* aqueous conversion of [Sr(H2PO4)(H2O)7]⁺ (square antiprismatic, singlet, ligand bound by 1 phosphoryl O, protonated at phosphoryl O ×2) to [Sr(H2PO4)(H2O)8]⁺ (tricapped trigonal prismatic, singlet, ligand bound by 1 phosphoryl OH, protonated at coordinated phosphoryl O and phosphoryl O), balanced by liquid water; ligand, in any protonation state: phosphate: LC-ωPBE-D3(BJ)/SMD//B3LYP-D4 with no outer waters (remark: not checked against measurements) ΔG°(25 °C) 27.7 kJ mol⁻¹
* CHOH* → CH* + OH* on Si-terminated IrSi(011) (lattice parameters b < a < c): rev-vdW-DF2 (remark: this method missed its lab check) Ea from the adsorbed reactant 0.08 eV
* gaseous ScCl2, name: scandium dichloride: ωB97X-D3(BJ) Sc Hirshfeld charge 0.66 e, Hirshfeld (stockholder) charge of each Cl atom -0.33 e, net Hirshfeld spin population at the Sc site 0.98, per-atom Cl Hirshfeld spin population 0.01
* clean (11-20) surface of AlN, reaction Ge (adatom) + Al (top layer) → Ge (top layer) + Al (adatom) (an adatom's exchange into the top layer), A = 1.07 nm² per surface cell: RPBE//r2SCAN+rVV10 (remark: not checked against measurements; a higher saddle may lie on the way) activation energy 2.50 eV, reverse barrier 1.35 eV
* anatase TiO2:La,Mo (2 La and 1 Mo at Ti sites, 8-formula-unit cell), energetically most favorable arrangement found, stress-free cell (P1), referred to ideal anatase axes with a ≤ b, mechanically clamped single-domain response at 0 K: LDA (remark: the same calculation in r2SCAN+rVV10 missed its lab check; the anatase cell is probably only metastable; the anatase cell is partly reconstructed) εr along a between E = −1 and +1 MV/cm 37.0, field-induced polarization along a at 1 MV/cm (stiffer sense) 3.10 μC/cm2, energy storage density at 1 MV/cm along the a axis, in the stiffer sense 1.51 J/cm³, P_ind at 1 MV/cm along the more polarizable of +a and −a 3.28 μC/cm2, volumetric energy density on charging to 1 MV cm⁻¹ in the dielectrically softer sense along a 1.61 J/cm³
* F-terminated Ge(100)-(2×1) (one F per dimer atom), etch step (*Ge)2(*GeF)GeF + HF(g) → (*Ge)2GeF2 + *GeHF (HF breaking the Ge-Ge dimer bond), simulation cell of 1.28 nm²: RPBE//r2SCAN+rVV10 (remark: not checked against measurements) ΔE_ads prior to reaction (< 0 when bound) -0.02 eV, reaction energy from separated reactants to product -0.20 eV
* atomic H adsorbed on Al/Ni-terminated NiAl(110) precovered with 1.8 Ni(Cp) per nm², 1.64 nm² cell: rev-vdW-DF2 (remark: this method missed its lab check on clean surfaces; the clean surface's cell may differ in width) ΔE_ads relative to the clean surface (positive = weaker adsorption) -0.09 eV
* (NH2 + H)/Si(100)-(2×1) (one pair per dimer, all NH2 on one side of the row), surface N atom (bonded to 3 H and Si; donating an H bond to Cl, donating an H bond to N; level with the adsorbate-free surface's top heavy atom) beside reacted HCl (split into Cl (with no bond to the surface) and H (on N)), adsorbed at a surface density of 0.85 × 10¹⁴ per cm²: PBEsol ΔSCF on r2SCAN+rVV10 geometries (remark: other products may be lower) EB(N 1s) (adsorbate-free surface E_vac = 0, calibrated to one experimental line) 404.64 eV
* dissociative electron attachment to gas-phase CH3F yielding CH2F⁻ + H: CCSD(T)//ωB97X-D3(BJ) (remark: not checked against measurements) thermochemical threshold at 0 K 4.10 eV
* surface reaction CHNH_ads → CNH_ads + H_ads on CoSi2(110), Co/Si termination: harmonic transition-state theory on r2SCAN+rVV10//rev-vdW-DF2 (remark: the same calculation in rev-vdW-DF2 missed its lab check on barriers) lg(k_fwd/s⁻¹) at 200 °C 0.9, lg(k_fwd/s⁻¹) at 300 °C 3.0, lg(k_fwd/s⁻¹) at 400 °C 4.5, lg(k_rev/s⁻¹) at 300 °C, site-normalised, unit coverages 6.6
* HfO2:Zr in the polar orthorhombic phase at 75% cation substitution, the dopants filling adjacent (100) cation planes in turn, stress-free Zr24Hf8O64 supercell, uniform ferroelectric switching through the tetragonal phase: HSE06 on r2SCAN+rVV10 geometries calculated band gap (at the transition state) 5.87 eV
* MgO (Fm-3m), interstitial P, charge +3: r²SCAN smallest eigenvalue of the on-site force-constant matrix of P 37.1 eV/Å², middle eigenvalue of the on-site force-constant matrix of P 37.1 eV/Å², on-site force constant of P along the stiffest direction 50.7 eV/Å²
* SiH3(NiPr2)/InP(110) adsorption system with a bare substrate, undissociated, 0.68 molecules/nm²: r2SCAN+rVV10 surface deformation energy 0.26 eV, ΔE_def of the adsorbate 0.28 eV, interaction energy of the deformed adsorbate and surface -1.40 eV, nonlocal dispersion contribution to the adsorption energy -0.54 eV
* alpha-quartz SiO2 (P3221), pair made of a H interstitial and interstitial O, total magnetic moment 1 μB for q = 0 and 0 μB for q = -1, metastable configuration at q = 0: DD-r2SCAN (remark: other motions may carry the capture; the carrier moves to other atoms on the way, and a lower barrier may exist; one vibration describes it poorly; such barriers missed their lab check, and real ones can be far lower) activation barrier for capture of a hole at charge -1, Marcus model 0.28 eV
* an adlayer of CH on Si-terminated TaSi2(10-12), 1.53 nm² cell: RPBE//rev-vdW-DF2 (remark: not checked against measurements) integral formation energy per adsorbate at 0.7 nm⁻², CH4(g)/H2(g) references 1.11 eV, integral formation energy per adsorbate at 2.0 nm⁻², CH4(g)/H2(g) references 1.13 eV, integral formation energy per adsorbate at 3.9 nm⁻², CH4(g)/H2(g) references 1.28 eV, integral formation energy per adsorbate at 5.9 nm⁻², CH4(g)/H2(g) references 1.43 eV
* Ir (Fm-3m), Ru substituting for Ir at an intrinsic stacking fault (ISF) on (111): r²SCAN (remark: this method missed its lab check) Δγ per 1% of sites (dilute random solution estimate) -6.5 mJ/m²
* Ti(CH3CH(CH3)O)3(CH3C(CH3)O) adsorbed on Si-terminated C54-TiSi2(111): r2SCAN+rVV10//rev-vdW-DF2 (remark: the same calculation in rev-vdW-DF2 missed its lab check) formation energy taking Ti(s), CH4(g), H2O(g) and H2(g) as the reference states 4.01 eV
* Au on Mo's site in free-standing monolayer 2H-MoTe2: rev-vdW-DF2 (remark: a lower bound, as the guest's own compounds aren't counted; not checked against measurements) formation energy of the neutral defect under Mo-rich conditions, with μ_Au referenced to fcc Au 3.34 eV, formation energy of the neutral defect under Te-rich conditions, with μ_Au referenced to fcc Au 2.80 eV
* 1T-ZrS2 monolayer, free-standing, with adjacent upper-face and lower-face S vacancies at minimum separation and one Li atom: rev-vdW-DF2 on r2SCAN+rVV10 geometries (remark: the same calculation in r2SCAN+rVV10 missed its lab check; the empty opening is metastable) transition-state energy for penetration relative to the free atom -1.20 eV, transition-state energy of through-layer migration, adatom on the pristine layer as reference 1.82 eV
* SiBr4 adsorbed on bare Rh(111), coverage 1.01 per nm², intact: r2SCAN+rVV10 (remark: this method missed its lab check; at best metastable, as a reacted form is lower in r2SCAN+rVV10) electronic adsorption energy ΔE_ads, exothermic negative -1.22 eV
* gaseous VO(NH2)2⁻, anion of: diamidooxovanadium: ωB97M-V//ωB97X-D3(BJ) ground-state spin multiplicity (2S + 1) 3
* CH2NH* dissociation into CH2* and NH* on the Al-terminated θ-CuAl2(001) surface: optB88-vdW//rev-vdW-DF2 (remark: the same calculation in rev-vdW-DF2 missed its lab check) Ea from the adsorbed reactant 1.38 eV, saddle-point energy with respect to the gaseous reactant -1.21 eV
* indium gallium zinc oxide (InGaZnO4) (P2/m), Ag replacing Ga, cation-ordered structure, total magnetic moment 1 μB for q = -1 and 0 μB for q = -2: HISS (remark: such values missed their lab check) E_opt (vertical), electron photoionization to the conduction band from charge -2 2.27 eV, photon energy of vertical emission on hole capture at charge -2, if radiative 1.77 eV
* gaseous RhF2(NH2)⁺, quartet, cation of: amidodifluororhodium: ωB97X-D3(BJ) (remark: a ground state's spin is unsure) maximum Hirshfeld atomic spin population for F 0.28, Hirshfeld spin population ρs(amido) 0.84